DFT results

DD-PBE0 on HSE06 geometries run on diamond cubic Si (Fd-3m), N on Si's site next to Zn on Si's site, charge 0, spin 1/2, about Cs symmetry, nucleus: Si with 4 Si at 2.36 to 2.37 Å, 3.85 Å from the atom with the most spin, mean of 2 alike finished: atomic spin population (Voronoi partitioning) = 0.017 electrons
r2SCAN on HSE06 geometries run on 3C-SiC (F-43m), interstitial C, 3C polytype, charge +1, spin 1/2, about D2 symmetry, nucleus: C with 4 Si at 1.86 to 1.89 Å, 5.76 Å from the atom with the most spin, mean of 4 alike finished: atomic spin population (Voronoi partitioning) = 0.005 electrons
PBEsol on HSE06 geometries run on β-silicon nitride, N self-interstitial (N(i)), charge 0, spin 1/2, about Cs symmetry, nucleus: Si with 4 N at 1.68 to 1.71 Å, 1.68 Å from the atom with the most spin finished: atomic spin population (Voronoi partitioning) = 0.029 electrons
r2SCAN on HSE06 geometries run on m-hafnium oxide, Y-on-Hf substitution (Y(Hf)), charge 0, spin 1/2, about C1 symmetry, nucleus: Y with 7 O at 2.16 to 2.37 Å, part of the defect, 2.37 Å from the atom with the most spin (remark: a lower, rearranged state exists) finished: atomic spin population (Voronoi partitioning) = -0.005 electrons
r2SCAN on HSE06 geometries run on alpha-quartz silica (P3221, No. 154), Al-Al pair (Al(Si)–Al(Si)), charge -1, spin 1/2, about C1 symmetry, nucleus: Si with 4 O at 1.58 to 1.62 Å, 3.47 Å from the atom with the most spin finished: atomic spin population (Voronoi partitioning) = 0.000 electrons